Ru₃NiAl₄ [Pmmm, #47]
functional: r2SCAN
formation energy: -0.76 eV per atom

InScAl3N5 [R3m]
functional: LDA
mean electron effective mass: 0.31 electron masses